crystal; system; method; remark; result
a free-standing (100) film of 5 cation layers cut from polar orthorhombic (Pca21) HfO2; polar axis c, bare; HSE06 on r2SCAN+rVV10 geometries; "not checked against measurements; the k-mesh can miss a band edge"; "average ionization potential of the two surfaces 8.39 eV; electron affinity χ (two-surface average) 2.96 eV; calculated band gap Eg (counting any surface states) 5.43 eV"
free-standing (100) slab of monoclinic (P21/c) ZrO₂ with 6 cation layers; NH₃ coverage of 2 per 28 Å² on each side; r2SCAN+rVV10; "not checked against measurements; sensitive to the arrangement of H; the k-mesh can miss a band edge"; average ionization potential of the two surfaces 4.54 eV
a free-standing (001) film of 6 cation layers cut from monoclinic (P21/c) Hf0.5Zr0.5O2; Hf and Zr in alternate planes, 1×2 cell, bare; HSE06 on r2SCAN+rVV10 geometries; "this method missed its lab check; the k-mesh can miss a band edge"; E_vac − E_VBM(bulk) averaged over both surfaces 8.73 eV